Calculated properties

formula; space group; functional; calculated electronic band gap [eV]
CuAlP2Se6; R3; HSE06; 2.3